Q: What does DFT (PBEsol) give for the band of the rock of CH2 bonded to two C (the lower in wavenumber of 2 such; one mode per cell) at the reacting site after the step O-H* + Ir(MeCp)(chd) → O-Ir(chd)* + MeCpH (chd = 1,3-cyclohexadiene) on α-cristobalite SiO2(101) with 4.9 single silanols per nm² (1.6 nm² cell) (remark: not checked against measurements; the product may have lower forms)?
A: The surface-normal component of the infrared intensity per cell is 1.2 km/mol.